DFT results

the reaction W(CH3)6* → W(CH3)5* + CH3* on Si-terminated tetragonal WSi2(112) precovered with 7.2 H per nm², 1.24 nm² cell by rev-vdW-DF2 => W-C distance in the transition state (breaking bond) 2.44 Å, magnitude of the transition state's imaginary frequency (rigid slab) 383 cm-1, net Bader charge on the adsorbate in the transition state -0.02 e, zero-point correction to the forward barrier -0.02 eV